First-principles data

Q: What does r2SCAN+rVV10 give for BiSb7Te12 (C2/m)?
A: The mean on site force constant (Bi) is 71 N/m, the mean on site force constant (Sb) is 67 N/m and the mean on site force constant (Te) is 65 N/m.

Task: estimate the DFT-HSE06 result for BaTaF7 (Pa-3).
Answer: electronic permittivity 2.43, refractive index 1.56, birefringence 0.000, reflectance below the gap 0.048 and electronic polarisability 9.36 Å³ per formula unit

Q: What does DFT-r2SCAN give for Tl2AlF5 (Cmcm)?
A: The percent change of axes for 1 percent of volume (a) is 0.48, the percent change of axes for 1 percent of volume (b) is 0.49 and the percent change of axes for 1 percent of volume (c) is 0.03.

Task: estimate the r2SCAN+U result for DyCoO3 (Pnma) (at 600 K).
Answer: lattice thermal conductivity within one 100 nm grain (a) 3.7 W/(m K), lattice thermal conductivity within one 100 nm grain (b) 3.6 W/(m K) and lattice thermal conductivity within one 100 nm grain (c) 3.4 W/(m K)

Task: estimate the DFT-r2SCAN result for Tl3HfF7 (R3m).
Answer: formation energy -2.94 eV per atom

Q: What does r2SCAN + SOC give for n-type conduction in trigonal tellurium (remark: The undoped crystal's own electrons and holes change the coefficient by 10 μV/K or more up to 10¹⁹ per cm³ at 600 K and up to 10²⁰ at 900 K, and the second set's often at heavier doping and lower temperature too. Those values, of which some even have their sign reversed, hang on the gap, and on giving electrons and holes the same relaxation time. r2SCAN usually makes a gap too narrow. HSE06 gives these bands a gap of 0.37 eV)?
A: The highest power factor over relaxation time (300 K) is 47 ×10¹⁰ W/(m K² s), the highest power factor over relaxation time (600 K) is 120 ×10¹⁰ W/(m K² s) and the highest power factor over relaxation time (900 K) is 180 ×10¹⁰ W/(m K² s).

Task: estimate the r2SCAN+U and HSE06 result for CrSnO4 (P21/c).
Answer: static dielectric constant 28.2

Q: What does r2SCAN + SOC give for holes in BaSb2B2O7 (R32)?
A: The Seebeck coefficient at 300 K (doping 1e+18 per cm³) is 520 μV/K, the Seebeck coefficient at 300 K (doping 1e+19 per cm³) is 324 μV/K, the Seebeck coefficient at 300 K (doping 1e+20 per cm³) is 145 μV/K and the Seebeck coefficient at 300 K (doping 1e+21 per cm³) is 35 μV/K.

Q: What does DFT-r2SCAN give for MgAgAs-type ErPdSb (temp. 300 K)?
A: The lattice thermal conductivity is 7.5 W/(m K), the isotopically pure lattice thermal conductivity is 7.7 W/(m K), the lattice thermal conductivity in 100 nm grains is 4.7 W/(m K), the lattice thermal diffusivity is 4.3 mm²/s, the isochoric heat capacity is 1.74 MJ/(m³ K) and the heat capacity weighted anharmonic linewidth percent of frequency is 0.76.

Task: estimate the DFT-r2SCAN result for ZnGeAsP (I212121).
Answer: band edge's slope at 300 K (valence edge at a fixed lattice) 0.08 meV/K, band edge's zero point shift (valence edge at a fixed lattice) 17 meV and band edge's shift at 300 K (valence edge at a fixed lattice) 32 meV

Task: estimate the DFT-PBEsol result for CrMnIr2 (P4/mmm).
Answer: resistivity at 300 K 14.0 μΩ cm

Task: estimate the DFT-r2SCAN result for MgZn2As2 (P-3m1).
Answer: strongest infrared line 179 cm-1, strongest infrared line's intensity 1028 km/mol, total infrared intensity 2450 km/mol and highest polar longitudinal frequency 273 cm-1